Calculated properties

Calculations on ZnNbF6 in P312 (at 10 GPa) with DFT (PBEsol) yield a V/N of 11 Å^3/atom.